Task: estimate the DFT-r2SCAN result for stannite-type Cu2CdGeTe4 (at the lattice parameters of Cu2ZnGeTe4).
Answer: average distance from each atom to its closest neighbor 2.567 Å and mean Cd-site bond distance (CN = 4) 2.785 Å

Task: estimate the DFT-r2SCAN result for cubic titanium trialuminide (under uniaxial strain of +1% in the [110] direction, other dimensions fixed).
Answer: near-Fermi-level density of states (DOS, window half-width ≈ 0.2 eV) 0.557 states/eV per atom, avg. Fermi velocity vF 5.371 10⁵ m/s, energy difference ΔE with respect to the unstrained lattice 1.101 meV per atom and applied uniaxial stress (σ > 0 for tension) 2.185 GPa

Task: estimate the DFT-r2SCAN result for K2PdS2 (Immm).
Answer: V/N 24 Å3/atom

Q: What does TPSSh give for Ba2HfPdO6 (Fm-3m)?
A: The calculated direct band gap is 2.252 eV.

Task: estimate the DFT-r2SCAN result for Hf3ZrO8 (I-42m).
Answer: ω_max(Γ) of the simulation cell 726.4 cm-1 and ΔE_mix vs. P42/nmc HfO2 and P42/nmc ZrO2 0.843 meV per atom

Q: What does r2SCAN-L give for Mg2PtAg (P4/mmm)?
A: The near-Fermi-level density of states (DOS, window half-width ≈ 0.2 eV) is 0.362 states/eV per atom and the avg. Fermi velocity vF is 7.714 10⁵ m/s.

Q: What does MACE-MPA-0 (machine-learned potential) give for Ag2SbS3 (Imm2) (remark: without LO-TO splitting)?
A: The highest phonon wavenumber at q = 0 (without LO–TO splitting) is 303 cm-1.

Task: estimate the DFT-HSE06 result for BaCu2SiS4 (I-42m) (on the lattice of SrCu2SiS4).
Answer: calculated direct band gap 2.325 eV

Q: What does DFT-r2SCAN give for Bi4O7 (P-1) (+2% equibiaxial strain in (001), other strain components zero) (remark: without LO-TO splitting)?
A: The highest phonon wavenumber at q = 0 (without LO–TO splitting) is 638 cm-1.

Q: What does r2SCAN-L give for WRu2Ni (P4/mmm) (-2% axial strain in the [001] direction)?
A: The near-Fermi-level density of states (DOS, window half-width ≈ 0.2 eV) is 0.595 states/eV per atom, the avg. Fermi velocity vF is 4.539 10⁵ m/s, the energy difference ΔE with respect to the unstrained lattice is 3.825 meV per atom and the applied uniaxial stress (σ > 0 for tension) is -4.325 GPa.

Task: estimate the DFT-r2SCAN result for HgIn2Te2Se2 (P2).
Answer: harmonic mean of the directional hole effective masses 0.237 m_e, ω_max(Γ) of the simulation cell 201.3 cm-1 and ΔE_mix vs. P-42m HgIn2Se4 and P-42m HgIn2Te4 7.176 meV per atom

Q: What does PET-OMat-S (machine-learned potential) give for V3W2 (I4/mmm) (remark: without LO-TO splitting)?
A: The highest phonon wavenumber at q = 0 (without LO–TO splitting) is 288 cm-1.